First-principles data

amorphous sp²-bonded BN, reaction B-N + H2S → B-SH + H-N of one molecule with one B-N bond, at one 1.48 Å bond picked for a low transition state and for a low product, with the attacked B bonded to 3 N, and the leaving N to 3 B at angles of 102° and 143° to the bond by r²SCAN on r²SCAN+rVV10 geometries (remark: barely checked against measurements; the glass is a bond-switching model; probably about 0.2 eV too low, to judge by coupled cluster on molecules; the highest of 2 saddles) → reaction barrier measured from the free molecule and the empty glass 0.53 eV, ΔE‡ relative to the molecule's lowest minimum beside the bond 0.65 eV
α-Al2O3, (F_{O}–V_{O}) defect complex, μ_tot(q = +2) = 1 μB, μ_tot(q = +1) = 0 μB by HISS (remark: the pair isn't bound at some charges; such values missed their lab check) → vertical emission energy for recombination of a conduction band electron with the defect in charge state +2 3.36 eV, vertical excitation energy from the defect level to the CBM, initial charge state +1 6.86 eV, vertical transition energy for radiative hole capture, initial charge state +1 2.59 eV, vertical excitation energy from the VBM to the defect level, initial charge state +2 6.09 eV
missing O atom with H added, near the boundary of amorphous HfO2 on amorphous Al2O3, at a depth of 0.9 Å in amorphous Al2O3 from interface 1 by HSE (remark: one site in one model; includes a wider rearrangement of the stack; this method missed its lab check) → thermodynamic charge-state transition energy (+1/-1) measured from the valence band top of amorphous HfO2 4.49 eV
amorphous In-Zn mixed oxide with a molar In-to-Zn ratio of 5:1, hydroxyl's O at interstitial H (charge -1; with two electrons trapped on metals) by HSE06 ΔSCF on r²SCAN geometries (remark: a learned potential made the glass; without the cell's charged background, about 0.2 eV higher per unit of positive charge; most sites may ionize in a larger cell; some sites aren't minima in HSE06; most sites include a lasting rearrangement of the glass; most sites are probably less stable than at charge +1) → average O 1s chemical shift from the mean oxygen binding energy in the defect-free film (29 sites) 1.10 eV, O 1s core-level binding energy shift relative to the O average in the defect-free film (minimum over 29 sites) 0.21 eV, O 1s BE shift vs. the defect-free film's O mean (highest of 29 sites) 2.04 eV, mean core-level binding-energy shift ΔEB of O 1s (7 sites bonded to 2 In and 1 Zn, zero at the O average of the defect-free film) 1.07 eV, average O 1s binding energy shift of the 12 O atoms coordinated by 3 In, with respect to the O average in the defect-free film 1.34 eV, mean core-level binding-energy shift ΔEB of O 1s (4 sites bonded to 1 In and 1 Zn, zero at the O average of the defect-free film) 0.93 eV
hexagonal La2O3 (P-3m1), Cu on La's site, charge -1, spin 1/2, about Cs symmetry, nucleus: O with 1 Cu at 1.93 Å and 3 La at 2.37 to 2.49 Å, 1.93 Å from the atom with the most spin, mean of 2 alike by r²SCAN on HSE06 geometries → ¹⁷O quadrupole coupling constant -3.47 MHz, net spin within the atom's Voronoi cell 0.081 electrons
fragmentation of the Si(CH3)2(OC(CH3)(CHC(CH3)(O))) adsorbate into surface-bound Si(CH3)(OC(CH3)(CHC(CH3)(O))) and CH3 species on the platinum (111) surface by rev-vdW-DF2 (remark: not checked against measurements) → reaction energy at infinite separation of the adsorbed species -0.55 eV
3C-SiC, vanadium at the silicon position, μ_tot(q = 0) = 1 μB, μ_tot(q = -1) = 2 μB by HSE (remark: from an extrapolated curve; such barriers missed their lab check, and real ones can be far lower) → hole capture barrier Eb (classical, CCD, initial charge state q = -1) 2.16 eV
substitutional indium (In_Si) near the interface in an amorphous SiO2-on-InGaZnO4 stack, both layers amorphous, 4-coordinated site (all O) in amorphous SiO2, 5.5 Å away from interface 1 by TASK (remark: one site in one model; shallow levels aren't counted) → most stable charge state over the full EF range of the a-InGaZnO4 bandgap -1 e
rutile GeO2 (P42/mnm), Sb on Ge's site next to a vacancy of Ge, charge -2, spin 1/2, about C1 symmetry, nucleus: O with 2 Ge at 1.77 to 1.78 Å, 2.94 Å from the atom with the most spin by r²SCAN on HSE06 geometries (remark: the sign means little, as η is near 1) → ¹⁷O quadrupole coupling constant -6.63 MHz
β-Si3N4 (P63/m), C on Si's site next to Ge on Si's site, net spin 1 μB at charge -1 and 0 μB at charge -2 by HISS (remark: this method missed its lab check) → transition level ε(2−/−) measured from the VBM 4.78 eV, transition level ε(2−/−) measured down from the CBM 1.84 eV
amorphous In-Zn mixed oxide with a molar In-to-Zn ratio of 1:2, Zn atom (with a share of the trapped electrons; neighbours O at 1.97, 2.03 and 2.06 Å; nearest metal In at 2.64 Å; 1.96 Å from the defect) at an O vacancy with one H 4.2 Å away (charge -1; as H on metal; the missing O was bonded to 2 In and 2 Zn; the metals nearest to the vacant site are In at 1.6 Å, Zn at 2.0 Å, Zn at 2.5 Å, In at 3.1 Å and Zn at 3.3 Å) by HSE06 ΔSCF on r²SCAN geometries (remark: not checked against measurements; a learned potential made the glass; it may ionize in a larger cell; metals trap two of the electrons, and in HSE06 such forms are almost never as stable as charge +1; without the cell's charged background, about 0.2 eV higher per unit of positive charge) → XPS chemical shift ΔEb of the Zn 2p level relative to its mean in the defect-free film -0.03 eV
zinc-blende GaAs (F-43m), (Si_{Ga}–V_{Ga}) defect complex, ground-state configuration in each charge state by r²SCAN → transition level ε(2−/−) measured from the VBM 0.36 eV, pressure coefficient of ε(-1/-2) − EV -1 meV/GPa, pressure dependence of the (-1/-2) level depth below EC, d(EC − ET)/dP 111 meV/GPa